Computed values

According to harmonic transition-state theory on RPBE//rev-vdW-DF2, the cleavage of adsorbed CH2C(CH2)CH2O into a surface-bound trimethylenemethane ligand and one oxygen adatom on Ru(10-15) (tmm: trimethylenemethane) has a log10(kf/s⁻¹) at 200 °C of 3.7, a log10(kf/s⁻¹) at 300 °C of 5.4, a log10(kf/s⁻¹) at 400 °C of 6.5 and a log10(k_rev/s⁻¹) at 300 °C, per site at unit coverages of -4.7.

At the scalar-relativistic ωB97M-V level, an isolated Cr⁰–Kr⁰ atom pair (lowest-lying state found, central collision (b = 0), energy in the centre-of-mass frame) (remark: not checked against measurements) shows a classical turning point at 1 eV of 2.281 Å, a classical turning point at 3 eV of 1.954 Å, a classical turning point at 10 eV of 1.635 Å, a classical turning point at 30 eV of 1.350 Å, a classical turning point at 100 eV of 1.051 Å and a classical turning point at 300 eV of 0.806 Å.

At the r2SCAN level, the V_{Zn}–W_{In} pair in InGaZnO4 [#10] (ordered cation distribution, stable (not metastable) configuration for each charge state) (remark: one charge would lose its carrier to a band; not checked against measurements) shows an ε(+/0) − Ev of 1.97 eV, a shift per unit pressure of the (+1/0) defect level measured from the valence band edge, ET − EV of -7 meV/GPa and a d[EC − ε(+1/0)]/dP of 27 meV/GPa.

At the transition-state theory on HSE06-D3(BJ)//r2SCAN+rVV10 level, Ge2H6 adsorbed on amorphous Si2N2O with 1.7 NH2, 3.4 OH and 3.4 NH per nm² (1.18 nm² cell, gas at 10 Pa) (remark: not checked against measurements; one patch of a glass that a learned potential made; the slab has a lower form) shows a base-10 logarithm of the equilibrium fractional coverage of the intact adsorbate at 250 °C, without reactions of -6.9.

According to r2SCAN+SOC + a Boltzmann size-effect model, Li2MgIn [#225] (single-crystalline, specularity parameter p = 0, average over crystal orientations) (remark: not checked against measurements; its bulk resistivity comes from a calculation that missed its lab check) has a square-wire resistivity at 295 K and 5 nm linewidth of 32.4 micro-ohm cm, a square-wire resistivity at 295 K and 10 nm linewidth of 20.6 micro-ohm cm, a square-wire resistivity at 295 K and 20 nm linewidth of 14.6 micro-ohm cm and a square-wire resistivity at 295 K and 50 nm linewidth of 11.1 micro-ohm cm.

At the ωB97X-D3(BJ) level, the reaction of TaBr5 with SiHCl3 to form Ta(SiCl3)Br4 and HBr in the gas phase shows a Ta-Si bond length in the first product (bond formed by the reaction) of 2.57 Å, a first-product Mayer bond order for the newly created Ta–Si bond of 0.86, a charge on Ta in the first product from Hirshfeld population analysis of 0.38 e, an interatomic distance R(H-Br) of the newly created bond in the second product of 1.42 Å and a MBO(H–Br) for the new bond in the second product of 0.99.

At the r2SCAN-D4//ωB97X-D3(BJ) level, the gas-phase dissociative electron attachment e⁻ + GeH2(NH3) → GeH2⁻ + NH3 (remark: not checked against measurements) shows a thermochemical threshold Eth(0 K) of -0.27 eV.

At the LDA level, the 8-formula-unit perovskite BaTiO3 cell containing 1 Y and 1 Ta in place of Ti atoms (lowest-energy configuration found, zero stress, space group Cm, pseudocubic axes with a ≤ b ≤ c) (remark: not checked against measurements; the cell is polar, so this may be a frozen ferroelectric's response; includes local shifts around the defects) shows a polarization estimated from nominal ionic charges of 22.5 μC/cm2.

At the PBE0-D3(BJ)//ωB97X-D3(BJ) level, the gas-phase dissociative ionization e⁻ + SbCl2(OEt) → SbCl2 + OEt⁺ (rearranged) + 2 e⁻ (remark: not checked against measurements) shows a thermochemical threshold Eth(0 K) of 9.33 eV.

At the HSE06 level, a Mo_{Y} center in yttrium aluminum garnet (Y3Al5O12) shows a highest stable charge state of 3 e and a lowest stable charge state of -1 e.

At the r2SCAN+rVV10 level, AlMe2Cl adsorbed on α-cristobalite SiO2(101) with 4.9 NH2 per nm² (coverage 0.61 per nm², intact) (remark: the surface is metastable, as it has a lower form) shows a sum of the net atomic Bader charges over the adsorbate of -0.01 e and an E_vac(after adsorption) − E_vac(before adsorption) of 1.00 eV.

According to r2SCAN, S on C's site at the Si core of the basal 30° Shockley partial in SiC [P63mc] (4H polytype, Burgers vector 1/3⟨1-100⟩, line along ⟨11-20⟩, glide plane (0001), core structure: glide set, with its core atoms paired along the line, one defect per 12.3 Å of line) has a distance between S and its closest neighboring atom at the core, charge +2 of 2.15 Å, a net atomic charge of S at the dislocation core from Löwdin population analysis, charge state +2 of -0.05 e, a distance from the dislocation core center to the most stable site, q = +2 of 2.8 Å and a Voronoi excess volume, before segregation, of its most favourable core site at charge +2 of 7.5 %.

According to CCSD(T)//ωB97X-D3(BJ), the reaction TiH2F(g) → TiHF(g) + H(g) (remark: not checked against measurements) has a BDE(0 K) of 2.79 eV.

At the r2SCAN + Boltzmann transport level, fcc Cu(110) with 8.3 F atoms per nm², deposited at random and annealed (mean of 2 samples, 108 Å² surface cell) (remark: this method missed its lab check) shows a non-specularity 1 − p of electron scattering (0 if specular) of 0.365, a dρ/d(1/t) per surface in the thick-film limit, averaged over transport directions of 4.80 μΩ cm nm, a dρ/d(1/t) per surface in the thick-film limit, J ∥ [1-10] of 4.96 μΩ cm nm and a dρ/d(1/t) per surface in the thick-film limit, J ∥ [001] of 4.65 μΩ cm nm.

According to optB88-vdW//rev-vdW-DF2, the reaction Ti(N(CH3)2)4(g) + Si2Cl6(g) + H2(g) → TiSi2(s) + 4 CH3NCH2(g) + 6 HCl(g) (remark: this method missed its lab check, putting depositions too far uphill) has a ΔE_elec of reaction of 9.96 eV, a reaction free energy at 200 °C with each gas at 1 bar of 4.45 eV, a reaction free energy at 300 °C with each gas at 1 bar of 3.45 eV and a reaction free energy at 400 °C with each gas at 1 bar of 2.45 eV.

According to transition-state theory with Eckart tunneling on r2SCAN-D4//ωB97X-D3(BJ), the gas-phase reaction HCl + Si(NH2)(OSiH3)3 → NH3 + SiCl(OSiH3)3 (second reactant: a molecular model of an amino group on oxide; surface modeled: silicon oxynitride) (remark: not checked against measurements; overstated, as the saddle lies below the reactants) has a log10 of the high-pressure-limit rate constant (cm³ molecule⁻¹ s⁻¹) at 100 °C of -15.6, a log10 of the high-pressure-limit rate constant (cm³ molecule⁻¹ s⁻¹) at 200 °C of -15.4, a log10 of the high-pressure-limit rate constant (cm³ molecule⁻¹ s⁻¹) at 300 °C of -15.2 and a log10 of the high-pressure-limit rate constant (cm³ molecule⁻¹ s⁻¹) at 400 °C of -15.1.

At the rev-vdW-DF2 on r2SCAN+rVV10 geometries level, the reaction Si-Si + H2O → Si-OH + H-Si of one molecule with one Si-Si bond in glassy SiO_x at x = 1.5 (Si44O66 structural model) (at one 2.41 Å bond picked for a low transition state, with the attacked Si bonded to 2 O and 2 Si, and the leaving Si to 4 Si at angles of 97°, 118° and 121° to the bond) (remark: not checked against measurements; the glass is a bond-switching model) shows a pre-reactive complex energy relative to the separated reactants (free molecule and empty glass) of 0.06 eV.

At the a collision-limit estimate on ωB97M(2)//PBE0-D3(BJ) level, the gas-phase reaction [Zn(Me-amd)2]2 → 2 Zn(Me-amd)2 (Me-amd: N,N'-dimethylacetamidinato) (remark: not checked against measurements) shows a maximum possible log10 k∞ at 200 °C, k∞ in s⁻¹ of 6.5, a maximum possible log10 k∞ at 300 °C, k∞ in s⁻¹ of 9.1 and a maximum possible log10 k∞ at 400 °C, k∞ in s⁻¹ of 11.0.

At the transition-state theory on HSE06-D3(BJ)//r2SCAN+rVV10 level, the reaction Si3H8(g) + H* → SiH3* + Si2H6(g) (exchange with a surface group; the molecule's Si atom gives one of its own H atoms to the leaving group, and takes the surface's) at a surface Si atom that is rebonded to a step on hydrogen-passivated silicon (001) 2×1 surface having SB steps with rebonded edge atoms (4.73 nm² surface cell) (remark: not checked against measurements; a lower path may exist) shows a lg(r/s⁻¹) per free surface site, gas → TS, 1 Torr, 400 °C of -8.7, a lg(r/s⁻¹) per free surface site, gas → TS, 1 Torr, 600 °C of -6.4, a lg(r/s⁻¹) per free surface site, gas → TS, 1 Torr, 800 °C of -4.9, a lg(r/s⁻¹) per free surface site, gas → TS, 1 Torr, 1000 °C of -3.8, a log k (base 10, s⁻¹) referenced to the adsorbed state, T = 400 °C of -1.4 and a log k (base 10, s⁻¹) referenced to the adsorbed state, T = 600 °C of 1.8.

According to B2GP-PLYP-D3(BJ)//ωB97X-D3(BJ), the gas-phase dissociative electron attachment e⁻ + MoCl(PMe3) → MoCl⁻ + PMe3 (remark: not checked against measurements; a ground state's spin is unsure) has a thermochemical threshold Eth(0 K) of 0.71 eV.

At the r2SCAN+rVV10 level, the reaction Si-CH3 + H2O → Si-OH + CH4 of one molecule with one Si-CH3 bond in hydrogenated amorphous silicon-carbon alloy (a-SiC:H) with 42 at.% H (model composition Si40C44H60) (site-averaged over 3 representative bonds) (remark: barely checked against measurements; the glass is a bond-switching model; probably about 0.2 eV too low, to judge by coupled cluster on molecules) shows a saddle-point energy (isolated molecule + pristine glass taken as zero) of 2.16 eV and a reaction barrier measured from the molecule's most stable state beside the bond of 2.39 eV.

According to PBEsol ΔSCF on HSE06 geometries, an O atom (bonded to 3 Al at 1.76 to 1.85 Å; 5.2 Å into the amorphous Al2O3 from the interface at the Ga face (0001) of GaN) in a stack of Al2O3 on GaN(0001) (remark: atoms' shifts narrowly missed their lab check; one small model of the interface; the glass has partly ordered) has an O 1s chemical shift from the average binding energy in the bulk-like region of the amorphous Al2O3 of -0.07 eV, an initial-state shift ΔEB of the O 1s level relative to its mean in the interior of the amorphous Al2O3 of -0.08 eV and an O 1s binding-energy shift due to final-state effects (reference: average line inside the amorphous Al2O3 film) of 0.01 eV.

At the PBE0-D3(BJ)/SMD//B3LYP-D4 with 12 explicit outer waters level, the substitution of H2O2 for H2O in aqueous [RuO(H2O)5]²⁺ to form [Ru(HO2)(OH)(H2O)4]²⁺ (ligand, in any protonation state: peroxide) (remark: not checked against measurements, and ωB97M-V/SMD's mean absolute error on binding constants is 1.8 log units) shows a log K at 25 °C of 6.4.

At the TASK level, a normal C-C bond near the interface between SiO2 and the polar faces of 4H-SiC (model 4) (1.1 Å into the 4H-SiC from interface 1, the Si face, (0001), of 4H-SiC against SiO2, at a site bonded to 1 C + 3 Si) (remark: one site in one model; one charge is only metastable; the same calculation in HSE06 missed its lab check) shows a defect level (0/-1) above EV of 4H-SiC of 3.89 eV, a defect level (0/-2) above EV of 4H-SiC of 3.61 eV and a defect level (-1/-2) above EV of 4H-SiC of 3.32 eV.

At the LAK ΔSCF on r2SCAN geometries level, an In atom (with a share of the trapped electrons; neighbours O at 2.05, 2.15, 2.21 and 2.24 Å; nearest metal Ga at 2.60 Å; 4.67 Å from the defect) at an O vacancy holding one H (charge -1; as H on metal; the missing O was bonded to 2 In, 1 Ga and 1 Zn; nearest metals In at 2.0 Å, Zn at 2.0 Å, Ga at 2.5 Å, In at 2.6 Å and Zn at 3.1 Å) in amorphous indium gallium zinc oxide with an atomic ratio of In:Ga:Zn = 1:3:6 (remark: not checked against measurements; a learned potential made the glass; the structure isn't a minimum in HSE06; metals trap two of the electrons, and in HSE06 such forms are almost never as stable as charge +1; includes a lasting rearrangement of the glass; without the cell's charged background, about 0.2 eV higher per unit of positive charge) shows a ΔBE(In 3d) relative to the In mean in the defect-free film of -0.45 eV.

At the r2SCAN on HSE06 geometries level, a B_{i} center in monoclinic HfO2 [#14] (charge +2, spin 1/2, about C1 symmetry, nucleus: Hf with 7 O at 2.05 to 2.27 Å, 2.91 Å from the atom with the most spin) (remark: this charge is never the stable one; the isotropic part lacks core polarization) shows an isotropic component of the ¹⁷⁷Hf hyperfine tensor of 17.4 MHz and a ¹⁷⁷Hf dipolar HFC A_dip (A∥ = A_iso + 2A_dip) of 5.44 MHz.

At the r2SCAN level, the H_{i}–Ga_{Al} pair in sapphire (Al2O3) (charge -1, C3 symmetry, local vibrational mode: the highest of 2, mainly a stretch of Ga-H) (remark: rough, as the stretch pulls hard on its neighbours) shows a harmonic frequency shift on replacing the defect's hydrogen with deuterium of -626.8 1/cm and a harmonic isotopic frequency ratio ω_H/ωD (D substituted for the H atom of the defect) of 1.399.

At the transition-state theory on r2SCAN+rVV10 level, the reaction N-H* + SiH2I2 → N-SiHI2* + H2 (first ligand exchange) on β-Si3N4(0001) surface with 6.0 NH2/nm² and 6.0 NH/nm² (1.50 nm² supercell) (remark: this method missed its lab check on barriers) shows a log_10 r for barrier crossing from the gas phase (r in s⁻¹ per unoccupied site, p = 1 Torr, T = 100 °C) of -10.1, a log_10 r for barrier crossing from the gas phase (r in s⁻¹ per unoccupied site, p = 1 Torr, T = 200 °C) of -8.0, a log_10 r for barrier crossing from the gas phase (r in s⁻¹ per unoccupied site, p = 1 Torr, T = 300 °C) of -6.6, a log_10 r for barrier crossing from the gas phase (r in s⁻¹ per unoccupied site, p = 1 Torr, T = 400 °C) of -5.6, a decadic logarithm of the unimolecular rate constant (s⁻¹) for reaction of the adsorbed complex at 100 °C of -4.9 and a decadic logarithm of the unimolecular rate constant (s⁻¹) for reaction of the adsorbed complex at 200 °C of -1.1.

At the PBE0-D3(BJ)//ωB97X-D3(BJ) level, the gas-phase dissociative electron attachment e⁻ + MoMeCl → MoCl⁻ + CH3 (remark: not checked against measurements; a ground state's spin is unsure) shows a thermochemical threshold Eth(0 K) of 1.16 eV.

According to r2SCAN+rVV10//rev-vdW-DF2, CH2C* → CH2* + C* on Ni(111) (remark: the same calculation in rev-vdW-DF2 missed its lab check) has an intrinsic activation energy of the surface step, from the adsorbed reactant of 1.66 eV.

According to HSE06//r2SCAN+rVV10, fluorinated rutile SnO2(110), with 4.7 terminal F and 4.7 bridging F per nm², after replacing 3.1 O per nm² by 2 F each (1.29 nm² cell) (remark: a rebuilt layer, which a real surface needn't reach; sensitive to the slab's thickness) has an E_vac(modified) − E_vac(unmodified), each relative to the potential deep in the slab of 0.83 eV.

At the PBE0-D3(BJ)/SMD//B3LYP-D4 level, ethylenediamine-assisted hydrolysis of the Si–N bond in the silicon nitride cluster model SiF3-N(SiH3)2 in aqueous solution (plus 3 explicit H2O, etchant conc. 1 M, proceeding associatively) (remark: this method missed its lab check) shows a ΔG for forming the fourth intermediate, an adduct, from the isolated reactants at 25 °C of -24.8 kJ/mol, a G(TS5, Si–N cleavage) − G(separated reactants) at 25 °C of -24.2 kJ/mol and a ΔG(separated reactants → product complex) at 25 °C of -77.8 kJ/mol.